crystal, symmetry, theory, result
rhombohedral Zr3TiN4, R-3m, "r2SCAN, for the best-conducting or the mean polarisation", Epl of the lowest plasmon mode (best-conducting or average polarization) 3.11 eV
orthorhombic Zr3ZnO, Cmcm, DFT-r2SCAN, ΔEf -1.34 eV/atom
MgSb4Te7, P-3m1, Boltzmann equation in r2SCAN+rVV10, "coherence fraction κC/(κP + κC) at room temperature from r2SCAN BTE calculations 15.29 %; average phonon linewidth-to-frequency ratio at room temperature from the Boltzmann transport equation with r2SCAN 3.55 %; lattice thermal conductivity (κxx + κyy + κzz)/3 at room temperature (r2SCAN, BTE) 1.25 W/(m·K)"
tetragonal tungsten bronze Sr3Nb5O15, -, G0W0@r2SCAN, G0W0 band narrowing at the Fermi level (r2SCAN starting point) -1 %; G0W0 occupied bandwidth (r2SCAN starting point) 0.44 eV; quasiparticle renormalization factor Z at EF from G₀W₀ on top of r²SCAN 0.61